{"compound": "Ba2Lu2O5", "space_group": "P4/mmm, no. 123", "system": "at 4 gigapascals", "method": "DSH+SOC", "calculated VBM–CBM gap [eV]": 4.75}
{"compound": "GaAl3NAs3", "space_group": "R3m, no. 160", "method": "HSE06", "calculated VBM–CBM gap [eV]": 0.00}
{"compound": "Pb3ZnS4", "space_group": "Amm2", "method": "r²SCAN0+SOC", "remark": "doubtful: the k-points may have missed a band edge, or a crossing of bands", "calculated minimum vertical band gap [eV]": 2.125}
{"compound": "Cu2MgGeSe4", "space_group": "I-42m, no. 121", "method": "HSE06", "calculated VBM–CBM gap [eV]": 1.31}
{"compound": "In3SbSe2", "space_group": "I4/mmm, no. 139", "system": "[110] axis strained uniaxially by +2.4%", "method": "MACE-MPA-0 (machine-learned potential)", "remark": "without LO-TO splitting", "top zone-centre optical mode [1/cm]": 129}
{"compound": "Ni2AuSn", "space_group": "Fm-3m, no. 225", "method": "GGA-PBEsol", "electronic density of states near the Fermi level (within about 0.2 eV) [states/eV per atom]": 0.524, "mean Fermi speed [10⁵ m/s]": 6.692, "VRH shear modulus G [GPa]": 30.96, "Young's modulus (Voigt–Reuss–Hill average) [GPa]": 87.67, "C11 [GPa]": 181.8, "C12 [GPa]": 169.3}
{"compound": "CoNi5", "space_group": "P4/mmm, no. 123", "method": "r²SCAN+rVV10", "magnetic moment [μB/atom]": 0.93}
{"compound": "MgTiRhIn", "space_group": "F-43m, no. 216", "method": "r²SCAN", "direction-averaged hole mass mh (harmonic mean) [m_e]": 0.878}